First-principles data

[r²SCAN+rVV10] (01-12) surface of α-AlF3 at its hexacoordinate site, ligand transfer F* + CCl4 → Cl* + CFCl3, which hands Cl to a top Al atom (originally bonded to 6 F), surface unit cell of 1.92 nm² (remark: the saddle may be that of another motion): zero-point correction to the activation barrier (from the adsorbed state) = -0.02 eV, zero-point correction to the transition-state energy (relative to the separated reactants) = 0.00 eV
[rev-vdW-DF2] Ru(dmbd)(CO)3 adsorbed on Ru/Si-terminated CsCl-type RuSi(110), dmbd: 2,3-dimethylbutadiene (remark: this method missed its lab check on binding energies): harmonic free energy of adsorption at 10 Pa (200 °C) = 0.54 eV, harmonic free energy of adsorption at 10 Pa (300 °C) = 0.82 eV, harmonic free energy of adsorption at 10 Pa (400 °C) = 1.09 eV
[LC-ωPBE-D3(BJ)/SMD//B3LYP-D4] aqueous-phase reaction of HF, aided by H3O⁺, with the silicon nitride model compound SiF3-NHSi(OH)3 to break the Si–N bond, 3 more waters included explicitly, 1 mol dm⁻³ etchant with its components already associated, proceeds associatively (remark: this method missed its lab check): Gibbs energy of the reactant complex relative to the separated reactants (25 °C) = 23.5 kJ/mol, Gibbs energy of the first transition state relative to the separated reactants (Si-F forms and H transfer, 25 °C) = 42.5 kJ/mol, Gibbs energy of the first intermediate relative to the separated reactants (adduct, 25 °C) = 21.3 kJ/mol, Gibbs energy of the second transition state relative to the separated reactants (H transfer, 25 °C) = 27.8 kJ/mol, Gibbs energy of the second intermediate relative to the separated reactants (adduct, 25 °C) = -17.5 kJ/mol, Gibbs energy of the third transition state relative to the separated reactants (Si-O forms and H transfer, 25 °C) = -5.0 kJ/mol
[r²SCAN+rVV10] free-standing (111) slab of monoclinic (P21/c) ZrO2 with 8 cation layers, 4 O replaced by 2 F apiece on each surface per 49 Å² cell (remark: not checked against measurements): mean bond length of F bound to 1 cation (at the surface) = 1.89 Å, mean Bader charge of F bound to 1 cation (at the surface) = -0.66 e, mean bond length of F bound to 2 cations (at the surface) = 2.16 Å, mean Bader charge of F bound to 2 cations (at the surface) = -0.75 e, mean bond length of F bound to 3 cations (at the surface) = 2.25 Å, mean Bader charge of F bound to 3 cations (at the surface) = -0.78 e
[optB88-vdW//rev-vdW-DF2] the reaction CH3C(CH2)OH* → CH3C(CH)OH* + H* on Rh(111) (remark: the same calculation in rev-vdW-DF2 missed its lab check): activation barrier from the adsorbed reactant = 0.50 eV, energy of the transition state relative to the gas-phase reactant = -0.84 eV
[binary-encounter-Bethe (BEB) theory on Hartree-Fock orbitals with an ωB97M-V threshold] gaseous MoCl5(SMe2), name: pentachloro(dimethyl sulfide)molybdenum (remark: not checked against measurements; its ionization threshold is unsure; Hartree-Fock's electronic state may differ from DFT's): electron-impact ionization rate coefficient (Maxwellian electrons, kT = 2 eV) = 5.8e-16 m³/s, electron-impact ionization rate coefficient (Maxwellian electrons, kT = 3 eV) = 5e-15 m³/s, electron-impact ionization rate coefficient (Maxwellian electrons, kT = 5 eV) = 3.5e-14 m³/s, electron-impact ionization rate coefficient (Maxwellian electrons, kT = 10 eV) = 1.9e-13 m³/s
[ωB97X-D3(BJ)] initial complex of MoBr4 with Si2H6 on the gas-phase ligand-exchange pathway to MoHBr3 + SiH3SiH2Br, triplet multiplicity: Si-Br distance (bond that the reaction forms) = 3.37 Å, Si-Br Mayer bond order (bond that the reaction forms) = 0.03
[DFT (r2SCAN)] Si(100)-(2×1), with one H on each dimer atom, then modified (added HCl: 3.4 per nm²), recoil ejection of SiCl3 from the surface, kick along the outward normal to the group SiCl3 as a whole, which has 1 Si-Si bond to the surface and whose Si lies 1.19 Å below the highest atom, 1.18 nm² cell at 0 K (remark: Bader's method divides the host's own bonds unreliably): Bader charge of the kicked Si (before the kick) = 1.88 e, mean Bader charge of the Si bonded to it (before the kick) = 0.82 e
[r²SCAN+rVV10 on rescaled rev-vdW-DF2 geometries] Si_Co antisite 4.3 Å below the Co/Si-terminated CoSi(100) surface (remark: the same calculation in rev-vdW-DF2 missed its lab check on pure metals; the slab may have a lower magnetic state; the clean slab may be magnetic): substitution energy (Si taken from solid Si, Co returned to ferromagnetic solid Co) = 2.59 eV
[PBEsol with a finer k-mesh on r²SCAN+rVV10 geometries] a shorted capacitor of tetragonal (P4mm) BaTiO3 (001) between RuO2-ended SrRuO3(001) electrodes, 17 cation planes thick, ending in BaO, at -2% biaxial strain, cubic perovskite SrRuO3 strained to fit the film, abrupt single-domain model (remark: the same calculation in HSE06 missed its lab check; sensitive to spin; carriers spilled into the film in r2SCAN+rVV10, so barriers and fields reflect a pinned band edge, not the interface): electron barrier (interface that the polarization points away from) = 0.99 eV, electron barrier (interface that the polarization points toward) = -0.13 eV, hole barrier (interface that the polarization points away from) = 0.85 eV, hole barrier (interface that the polarization points toward) = 1.98 eV
[RPBE//rev-vdW-DF2] dissociation of adsorbed CH2NH into adsorbed CH2N and an adsorbed H atom on Ni-terminated δ-Ni2Si(100) (axes b < a < c) (remark: not checked against measurements): reaction energy (each species adsorbed separately) = 0.18 eV
[harmonic transition-state theory on r²SCAN+rVV10//rev-vdW-DF2] reaction SiH2I2* → SiH2I* + I* on Si-terminated ZrSi2(021) (axes c < a < b) (remark: the same calculation in rev-vdW-DF2 missed its lab check on barriers): log10 of the forward rate constant in s⁻¹ (200 °C) = 12.0, log10 of the forward rate constant in s⁻¹ (300 °C) = 12.0, log10 of the forward rate constant in s⁻¹ (400 °C) = 12.0, log10 of the backward rate constant in s⁻¹ (300 °C, per site at unit coverages) = -5.0, log10 of the reaction probability per collision from the gas (300 °C) = -0.1
[r²SCAN+rVV10] La on the Hf sublattice at the 180° domain boundary on (100) in polar orthorhombic Hf0.5Zr0.5O2 (Pca2_1, No. 29), domains sharing one tetragonal pattern with their polar layers in register, cation types alternating plane by plane along c, charge -1, defect site (0, 0, 0) of the paraelectric parent cell, wall coverage of one defect per 51 Å²: shortest bond of La (at its best place at the wall) = 2.24 Å, Bader charge of La (at its best place at the wall) = 2.14 e, shortest bond of La (in its preferred domain) = 2.21 Å, Bader charge of La (in its preferred domain) = 2.14 e
[rev-vdW-DF2] antiparallel bilayer of WSe2 in AbA BaB stacking, sites labeled bottom to top, uppercase for anions and lowercase for cations (remark: not checked against measurements; sensitive to the choice of valence shells): interlayer spacing between the facing atomic planes = 3.175 Å
[harmonic transition-state theory on rev-vdW-DF2] reaction IrCp(CO)* → Ir(CO)* + (Cp)* on Ir(111) (remark: this method missed its lab check on barriers): log10 of the forward rate constant in s⁻¹ (200 °C) = 6.9, log10 of the forward rate constant in s⁻¹ (300 °C) = 7.7, log10 of the forward rate constant in s⁻¹ (400 °C) = 8.3, log10 of the backward rate constant in s⁻¹ (300 °C, per site at unit coverages) = 9.0
[RPBE] 6-atom Au nucleus on a Mo(110) substrate, best structure from the search, no reaction with the substrate (remark: the same calculation in r2SCAN+rVV10 missed its lab check): binding energy per atom against isolated adatoms (positive if bound) = -0.04 eV, energy to detach one atom as an isolated adatom = -0.18 eV, energy per atom relative to the bulk metal = -0.65 eV, binding energy per atom against free atoms (positive if bound) = 3.11 eV, energy to split into adsorbed clusters of 3 and 3 atoms = -0.02 eV
[ωB97M-V//ωB97X-D3(BJ) (ωB97X-V for some structures)] gas-phase reaction MoO2Br2 + Si(NH2)4 → MoO(NHSi(NH2)3)(OH)Br2, second reactant: a molecular model of an amino group; surface modeled: silicon nitride (remark: not checked against measurements; the new group bends back onto the metal, which a surface may not allow): reaction enthalpy at 298 K = -36.5 kJ/mol, Gibbs energy of reaction at 100 °C and 1 bar = 28.9 kJ/mol, Gibbs energy of reaction at 200 °C and 1 bar = 47.1 kJ/mol, Gibbs energy of reaction at 300 °C and 1 bar = 65.2 kJ/mol, Gibbs energy of reaction at 400 °C and 1 bar = 83.2 kJ/mol
[HSE06+rVV10 on r²SCAN+rVV10 geometries] single Au adatom on free-standing graphene containing a reconstructed V2(555-777) divacancy (remark: the same calculation in r2SCAN+rVV10 missed its lab check): binding energy (at its deepest site, against the free atom, positive if bound) = 1.27 eV, energy relative to the free atom (at the transition state for passing through) = 3.83 eV, energy relative to an adatom on the pristine sheet (at its deepest site) = -0.96 eV, energy relative to an adatom on the pristine sheet (at the transition state for passing through) = 4.14 eV
[r²SCAN+rVV10] (0001)-oriented SiC (4H polytype) with one hydrogen atom bonded to each uppermost silicon atom, loss peak (mostly the Si-H stretch of SiH bonded to three C) in the infrared difference spectrum (after less before, reacting groups only, field normal to the surface, 20 cm-1 line width) of the step Si-H* + SiMe3(NMe2) → Si-SiMe3* + HNMe2, 1.0 nm² supercell (remark: not checked against measurements; the product may have lower forms): infrared intensity lost (per cell, as that of one line of the same height) = 66 km/mol
[r²SCAN+rVV10//rev-vdW-DF2] the reaction Co(EtCp)2(g) + 2 SiH3N(CH3)2(g) → CoSi2(s) + 2 cyclo[C(CHCH3)CHCHCHCH](g) + 2 HN(CH3)2(g) + 3 H2(g) (remark: this method missed its lab check, putting depositions too far uphill): electronic reaction energy = 1.27 eV, reaction free energy with each gas at 1 bar (200 °C) = -1.43 eV, reaction free energy with each gas at 1 bar (300 °C) = -1.94 eV, reaction free energy with each gas at 1 bar (400 °C) = -2.45 eV
[ωB97X-D3(BJ)] gaseous BMe(OH)⁻, singlet, anion of: hydroxo(methyl)boron: Hirshfeld charge on the B atom = -0.46 e, Hirshfeld charge on the methyl ligand = -0.30 e, Hirshfeld charge on the hydroxo ligand = -0.24 e
[DFT (r2SCAN)] a-InGaZnO (In:Ga:Zn = 5:1:6), Zn atom (bonded to 4 O; 3.17 Å from the defect) at an O vacancy (charge +2; the missing O was bonded to 2 In and 1 Ga; nearest metals In at 2.2 Å, Ga at 2.5 Å, Zn at 3.2 Å, Zn at 3.3 Å and In at 3.3 Å) (remark: not checked against measurements; a learned potential made the glass; includes a lasting rearrangement of the glass; without the cell's charged background, about 0.2 eV higher per unit of positive charge; with the core hole its sign may differ): initial-state Zn 1s binding-energy shift (relative to its element's mean in the defect-free film) = -0.06 eV, initial-state Zn 1s binding-energy shift (relative to the same atom without the defect) = -0.28 eV
[LAK on r²SCAN geometries] a-InGaZnO (In:Ga:Zn = 1:2:1), Ga atom (bonded to 4 O at 1.80 to 1.91 Å), quenched, defect-free, sample ID 2 (remark: such values missed their lab check; a learned potential made the glass): quadrupole coupling C_Q of ⁷¹Ga = 21.0 MHz
[HSE06 (partly with r²SCAN force constants) + T-matrix and Boltzmann transport] beta-Ga2O3 [C2/m], La on Ga's site, octahedral Ga site, neutral, 1e20 defects/cm³, averaged over directions (remark: the same calculation in r2SCAN missed its lab check): lattice thermal conductivity at 300 K (with only the defect's mass change) = 15.1 W/(m K), lattice thermal conductivity at 300 K (with only the defect's force-constant change) = 12.5 W/(m K)